PET-OMat-S (machine-learned potential) gives 4H-silicon carbide(10-10) surface in P6_3mc, #186 (5.4 Å layer with hydrogen surface passivation) a surface energy referenced to the bulk and molecular H2 of -0.168 J/m^2.

SevenNet-0 (machine-learned potential) predicts that germanium(110) surface in Ia-3, #206 (7.5 Å layer with hydrogen surface passivation) has a surface energy referenced to the bulk and molecular H2 of 0.105 J/m^2.

DFT (PBEsol) predicts that SiGe(100) surface in Imm2, #44 (7.9 Å layer with hydrogen surface passivation) has a surface energy referenced to the bulk and molecular H2 of 0.265 J/m^2.